Calculated properties

1. (N₂)_i in amorphous In–Ga–Zn–O (In:Ga:Zn = 3:1:2), charge 0, as an N2 molecule, with N bonded to Zn at 2.18 Å, and N bonded to Zn at 2.28 Å: r2SCAN (remark: a learned potential made the glass) N-N bond length 1.102 Å, highest harmonic wavenumber of the defect's atoms, with the host held 2288 cm-1, mean Bader charge of that N -0.08 e
2. N₂ as a molecular interstitial in an amorphous oxide with cation composition Ga:Zn = 1:2, q = 0, uncoordinated N₂ molecule, no metal bonded to either N: r2SCAN (remark: a learned potential made the glass) N-N bond length 1.095 Å, highest harmonic wavenumber of the defect's atoms, with the host held 2391 cm-1, mean Bader charge of that N -0.04 e
3. interstitial N₂ in a-InGaZnO₄, charge 0, as an N2 molecule, with N bonded to Zn at 2.20 Å, and N bonded to In at 2.60 Å: r2SCAN (remark: a learned potential made the glass) N-N bond length 1.095 Å, highest harmonic wavenumber of the defect's atoms, with the host held 2370 cm-1, mean Bader charge of that N -0.06 e
4. N₂ as a molecular interstitial in an amorphous oxide with cation composition Ga:Zn = 1:1, charge 0, as an N2 molecule, with N bonded to no metal, and N bonded to Zn at 2.21 Å: r2SCAN (remark: a learned potential made the glass) N-N bond length 1.094 Å, highest harmonic wavenumber of the defect's atoms, with the host held 2391 cm-1, mean Bader charge of that N -0.04 e
5. (N₂)_i in amorphous In–Ga–Zn–O (In:Ga:Zn = 2:1:2), charge 0, as an N2 molecule, with N bonded to Zn at 2.34 Å, and N bonded to no metal: r2SCAN (remark: a learned potential made the glass) N-N bond length 1.097 Å, highest harmonic wavenumber of the defect's atoms, with the host held 2337 cm-1, mean Bader charge of that N -0.07 e
6. an interstitial N2 molecule in amorphous In-Zn oxide (In:Zn = 5:1), charge 0, as an N2 molecule, with N bonded to In at 2.53 Å, and N bonded to In at 2.57 Å: r2SCAN (remark: a learned potential made the glass) N-N bond length 1.099 Å, highest harmonic wavenumber of the defect's atoms, with the host held 2317 cm-1, mean Bader charge of that N -0.07 e
7. N₂ as a molecular interstitial in an amorphous oxide with cation composition Ga:Zn = 2:1, charge 0, as an N2 molecule, with N bonded to no metal, and N bonded to Zn at 2.34 Å: r2SCAN (remark: a learned potential made the glass) N-N bond length 1.094 Å, highest harmonic wavenumber of the defect's atoms, with the host held 2382 cm-1, mean Bader charge of that N -0.04 e
8. (N₂)_i in amorphous In–Ga–Zn–O (In:Ga:Zn = 4:1:1), q = 0, uncoordinated N₂ molecule, no metal bonded to either N: r2SCAN (remark: a learned potential made the glass) N-N bond length 1.095 Å, highest harmonic wavenumber of the defect's atoms, with the host held 2372 cm-1, mean Bader charge of that N -0.05 e